{"formula": "Hg4CdSe2Te3", "sg": "Imm2, #44", "case": "(010) plane strained biaxially by -1%", "xc": "PET-OMat-S (machine-learned potential)", "remark": "without LO-TO splitting", "highest-frequency Γ mode without LO–TO splitting [1/cm]": 161}
{"formula": "Au2MgSiSe2Te2", "sg": "C2, #5", "xc": "GGA-PBEsol", "bulk modulus B_0 [GPa]": 26}
{"formula": "Zr2Ge", "sg": "I4/mcm, #140", "xc": "r2SCAN+rVV10", "DOS within ~0.2 eV of E_F [states/eV per atom]": 0.435}
{"formula": "CdI2-type silicon disulfide", "case": "[11-20], [0001] shear strain component = +1.2%", "xc": "rev-vdW-DF2", "E_strain [meV per atom]": 0.086, "τ_shear [GPa]": 0.124}